InGaZnO4 in the amorphous state, O atom (bonded to 1 In, 1 Ga and 2 Zn; 3.41 Å from the defect) at an O vacancy holding one H (charge +1; as H on metal; the missing O was bonded to 1 In, 1 Ga and 2 Zn; nearest metals Zn at 2.1 Å, Ga at 2.1 Å, In at 2.1 Å, Zn at 2.3 Å and Zn at 3.3 Å) | HSE06 on r2SCAN geometries (remark: such values missed their lab check; a learned potential made the glass) | electric quadrupole coupling constant C_Q of the O-17 nucleus: -3.07 MHz